Simulation summary

crystal & space group & system & method & remark & result \\
\hline
Ti3WRu4 & R-3m & neutral Ru vacancy (next to 7 Ti and 1 W), 32-atom cell & r²SCAN & - & density of states N(E) averaged over approximately EF ± 0.4 eV 0.764 states/eV per atom \\
SbAs3P12 & R3m & - & HSE06+D3(BJ) & doubtful: it includes the strain energy of another functional's geometry & E_form 0.16 eV atom⁻¹ \\